Crystal & Symmetry & Case & Functional & Remark & Result \\
\hline
orthorhombic Cs$_{2}$SiAsP & Ima2, orthorhombic & P$_{\mathrm{As}}^{0}$ defect, 30-atom supercell & DFT (PBEsol) & - & average outward relaxation of the first-neighbor shell around the defect -0.022 Å; largest displacement magnitude among host-lattice atoms 0.069 Å \\
tetragonal ordered Mg$_{2}$Si$_{0.5}$Ge$_{0.5}$ & P4/mmm, tetragonal & Mg$_{\mathrm{Si}}^{0}$ defect, 24-atom supercell & DFT (PBE) & - & average outward relaxation of the first-neighbor shell around the defect 0.082 Å; largest displacement magnitude among host-lattice atoms 0.082 Å \\
tetragonal Hf$_{2}$Nb$_{2}$C$_{2}$PN & I4/mmm, tetragonal & N$_{\mathrm{P}}^{0}$ defect, 32-atom supercell & DFT (r2SCAN) & - & average outward relaxation of the first-neighbor shell around the defect -0.141 Å; largest displacement magnitude among host-lattice atoms 0.168 Å \\
cubic NbCo$_{2}$ & Fd$\bar{3}$m, cubic & V$_{\mathrm{Co}}^{0}$ defect, 24-atom supercell & DFT (PBEsol) & - & average outward relaxation of the first-neighbor shell around the defect -0.055 Å; largest displacement magnitude among host-lattice atoms 0.058 Å \\
MnFe3F8 & Cmmm & neutral Fe vacancy (site 1 of 2), 24-atom cell & DFT (PBEsol) & not the ground state & average outward relaxation of the first-neighbor shell around the defect 0.203 Å; largest displacement magnitude among host-lattice atoms 0.300 Å \\
SnSi3 & Pmma & neutral Sn vacancy, 32-atom cell & DFT (PBE) & - & average outward relaxation of the first-neighbor shell around the defect -0.330 Å; largest displacement magnitude among host-lattice atoms 0.525 Å \\
triclinic In$_{3}$Al$_{2}$P$_{4}$Sb & P1, triclinic & V$_{\mathrm{In}}^{0}$ defect (next to 4 P), 30-atom supercell & DFT (PBEsol) & - & average outward relaxation of the first-neighbor shell around the defect -0.248 Å; largest displacement magnitude among host-lattice atoms 0.318 Å \\
orthorhombic FeCo$_{2}$Pt & Pmmm, orthorhombic & Fe$_{\mathrm{Pt}}^{0}$ defect, 32-atom supercell & DFT (PBEsol) & - & average outward relaxation of the first-neighbor shell around the defect -0.038 Å; largest displacement magnitude among host-lattice atoms 0.048 Å \\
orthorhombic Hf$_{2}$TiWSi$_{8}$ & C222, orthorhombic & V$_{\mathrm{Si}}^{0}$ defect (next to 2 Hf, 9 Si, 2 Ti and 1 W), 24-atom supercell & DFT (PBE) & - & average outward relaxation of the first-neighbor shell around the defect -0.094 Å; largest displacement magnitude among host-lattice atoms 1.241 Å \\
monoclinic Ga$_{2}$AlAs$_{3}$ & P2$_{1}$, monoclinic & V$_{\mathrm{Al}}^{0}$ defect, 24-atom supercell & DFT (r2SCAN) & - & average outward relaxation of the first-neighbor shell around the defect -0.079 Å; largest displacement magnitude among host-lattice atoms 0.178 Å \\
rhombohedral SnZnSe$_{2}$ & R3m, rhombohedral & Zn$_{\mathrm{Sn}}^{0}$ defect, 28-atom supercell & PBE+D3(BJ) & - & average outward relaxation of the first-neighbor shell around the defect 0.077 Å; largest displacement magnitude among host-lattice atoms 0.158 Å \\
rhombohedral CuZnSe$_{2}$ & R3m, rhombohedral & Se$_{\mathrm{Cu}}^{0}$ defect, 28-atom supercell & DFT (PBEsol) & - & average outward relaxation of the first-neighbor shell around the defect 0.216 Å; largest displacement magnitude among host-lattice atoms 0.244 Å \\
monoclinic PbGe$_{3}$Te$_{4}$ & Cm, monoclinic & Pb$_{\mathrm{Te}}^{0}$ defect (site 2 of 3), 24-atom supercell & DFT (PBEsol) & - & average outward relaxation of the first-neighbor shell around the defect -0.046 Å; largest displacement magnitude among host-lattice atoms 0.132 Å \\
trigonal Ta$_{2}$Mo$_{2}$SSe$_{7}$ & P3m1, trigonal & V$_{\mathrm{Ta}}^{0}$ defect (next to 3 S and 3 Se), 36-atom supercell & r2SCAN+D3(BJ) & - & average outward relaxation of the first-neighbor shell around the defect 0.555 Å; largest displacement magnitude among host-lattice atoms 1.634 Å \\
trigonal ordered MoS$_{0.25}$Se$_{1.75}$ & P3m1, trigonal & V$_{\mathrm{Se}}^{0}$ defect (site 6 of 7), 36-atom supercell & r2SCAN+D3(BJ) & - & average outward relaxation of the first-neighbor shell around the defect -0.028 Å; largest displacement magnitude among host-lattice atoms 0.055 Å \\
GeBiSb3Te7 & P3m1 & neutral Sb vacancy (site 3 of 3), 36-atom cell & r2SCAN+rVV10 & - & average outward relaxation of the first-neighbor shell around the defect 0.003 Å; largest displacement magnitude among host-lattice atoms 0.215 Å \\
rhombohedral manganese monosulfide (MnS) & R$\bar{3}$m, rhombohedral & V$_{\mathrm{S}}^{0}$ defect, 28-atom supercell & DFT (r2SCAN) & - & average outward relaxation of the first-neighbor shell around the defect -0.164 Å; largest displacement magnitude among host-lattice atoms 0.398 Å \\
monoclinic GeHf$_{5}$N$_{8}$ & Pm, monoclinic & V$_{\mathrm{N}}^{0}$ defect (site 4 of 8), 28-atom supercell & DFT (PBEsol) & - & average outward relaxation of the first-neighbor shell around the defect 0.045 Å; largest displacement magnitude among host-lattice atoms 0.132 Å \\
monoclinic SrMn$_{2}$O$_{4}$ & C2/c, monoclinic & V$_{\mathrm{Sr}}^{0}$ defect, 28-atom supercell & DFT (PBE) & - & average outward relaxation of the first-neighbor shell around the defect 0.225 Å; largest displacement magnitude among host-lattice atoms 0.670 Å \\
hexagonal ordered W$_{0.5}$Mo$_{0.5}$N & P6$_{3}$/mmc, hexagonal & V$_{\mathrm{N}}^{0}$ defect, 32-atom supercell & DFT (PBEsol) & - & average outward relaxation of the first-neighbor shell around the defect -0.015 Å; largest displacement magnitude among host-lattice atoms 0.073 Å \\
rhombohedral TiSiC$_{2}$ & R3m, rhombohedral & C$_{\mathrm{Si}}^{0}$ defect, 28-atom supercell & DFT (PBE) & - & average outward relaxation of the first-neighbor shell around the defect -0.254 Å; largest displacement magnitude among host-lattice atoms 0.254 Å \\
tetragonal Pt$_{6}$GaSn & P4/mmm, tetragonal & V$_{\mathrm{Pt}}^{0}$ defect (next to 8 Pt and 4 Sn), 32-atom supercell & DFT (PBE) & - & average outward relaxation of the first-neighbor shell around the defect -0.050 Å; largest displacement magnitude among host-lattice atoms 0.119 Å \\
EuO & Fm-3m & neutral O vacancy, 32-atom cell & DFT (PBEsol) & - & average outward relaxation of the first-neighbor shell around the defect 0.069 Å; largest displacement magnitude among host-lattice atoms 0.069 Å \\
hexagonal ThRu$_{3}$B$_{2}$ & P6/mmm, hexagonal & V$_{\mathrm{Th}}^{0}$ defect, 36-atom supercell & DFT (r2SCAN) & - & average outward relaxation of the first-neighbor shell around the defect -0.042 Å; largest displacement magnitude among host-lattice atoms 0.561 Å \\
monoclinic ordered Si$_{1.5}$Ge$_{1.5}$N$_{4}$ & Pm, monoclinic & V$_{\mathrm{N}}^{0}$ defect (site 5 of 8), 28-atom supercell & DFT (PBEsol) & - & average outward relaxation of the first-neighbor shell around the defect -0.104 Å; largest displacement magnitude among host-lattice atoms 0.115 Å \\
orthorhombic WRuIr$_{2}$O$_{8}$ & Cmmm, orthorhombic & V$_{\mathrm{O}}^{0}$ defect (next to 1 Ir, 1 Ru and 1 W), 24-atom supercell & DFT (PBE) & - & average outward relaxation of the first-neighbor shell around the defect -0.153 Å; largest displacement magnitude among host-lattice atoms 0.547 Å \\
orthorhombic tridymite (silicon(IV) oxide) & C222$_{1}$, orthorhombic & V$_{\mathrm{O}}^{0}$ defect (site 3 of 3), 36-atom supercell & DFT (PBEsol) & - & average outward relaxation of the first-neighbor shell around the defect -0.300 Å \\
NaAlGe & P4/nmm & neutral Ge vacancy, 24-atom cell & DFT (PBE) & - & average outward relaxation of the first-neighbor shell around the defect -0.078 Å; largest displacement magnitude among host-lattice atoms 0.081 Å \\
theta-Al2O3 & C2/m & neutral O vacancy (site 1 of 3), 30-atom cell & DFT (PBE) & - & average outward relaxation of the first-neighbor shell around the defect -0.054 Å; largest displacement magnitude among host-lattice atoms 0.212 Å \\
GeSiO4 & P21212 & neutral O vacancy (next to 1 Ge and 2 Si), 24-atom cell & DFT (PBE) & - & average outward relaxation of the first-neighbor shell around the defect -0.046 Å; largest displacement magnitude among host-lattice atoms 0.516 Å \\
SnGeSi4 & P21 & neutral Ge-on-Si antisite (next to 2 Ge and 2 Sn), 24-atom cell & DFT (r2SCAN) & - & average outward relaxation of the first-neighbor shell around the defect 0.034 Å; largest displacement magnitude among host-lattice atoms 0.036 Å \\
hexagonal NbMoS$_{2}$Se$_{2}$ & P$\bar{6}$m2, hexagonal & S$_{\mathrm{Se}}^{0}$ defect, 24-atom supercell & r2SCAN+D3(BJ) & - & average outward relaxation of the first-neighbor shell around the defect -0.026 Å; largest displacement magnitude among host-lattice atoms 0.059 Å \\